Calculated properties

Task: estimate the G0W0 from r2SCAN result for SnMoO3F2 in P1 (gap: G0W0, wavelength: 589, thickness: 500).
Answer: one-shot GW gap Eg to which the spectrum is adjusted 4.25 eV

Task: estimate the G0W0 from r2SCAN result for As8O11 in P1.
Answer: one-shot GW gap Eg to which the spectrum is adjusted 4.33 eV and calculated G0W0 band gap 4.33 eV

Q: What does G0W0 from r2SCAN give for TaNbTe2I2 in Cm (gap: G0W0, wavelength: 1064, thickness: 500)?
A: The one-shot GW gap Eg to which the spectrum is adjusted is 0.87 eV.

Q: What does G0W0 from r2SCAN give for Sn2Cs2O3 in I4/mmm (gap: G0W0, wavelength: 589, thickness: 500)?
A: The one-shot GW gap Eg to which the spectrum is adjusted is 3.34 eV.

Q: What does G0W0 from r2SCAN give for Ca2TiSiO6 in Fm-3m?
A: The one-shot GW gap Eg to which the spectrum is adjusted is 4.71 eV and the calculated G0W0 band gap is 4.71 eV.

Task: estimate the G0W0 from r2SCAN result for Ba3NaSiSb in Pmn21.
Answer: one-shot GW gap Eg to which the spectrum is adjusted 0.66 eV and calculated G0W0 band gap 0.66 eV

Task: estimate the G0W0 from r2SCAN result for HfGeSb2Te6 in Cm (gap: G0W0, wavelength: 1064, thickness: 500).
Answer: one-shot GW gap Eg to which the spectrum is adjusted 0.76 eV

Q: What does G0W0 from r2SCAN give for MoTaLiO6 in R3?
A: The one-shot GW gap Eg to which the spectrum is adjusted is 4.26 eV and the calculated G0W0 band gap is 4.26 eV.